Calculated properties

At the r²SCAN molecular dynamics level, the recoil ejection of Hf from the surface of amorphous HfO2 (6.7 OH per nm²) after substitution of Cl for OH at 3.3 per nm² (kick along the outward normal to the Hf atom, which has 5 Hf-O and 2 Hf-Cl bonds to the surface and lies 3.39 Å below the highest atom, 1.19 nm² cell at 0 K, one trajectory after a recoil of 15.57 eV, the departing fragment being the kicked atoms with any ligands that hung on them, less any that have broken away) (remark: may be off, as the trajectory didn't conserve energy well; a learned potential made the glass) shows a sphere-projected magnetic moment of the leaving fragment at 494.31 fs of 0.00 μ_B and a sphere-projected magnetic moment of the leaving fragment at 556.88 fs of 0.00 μ_B.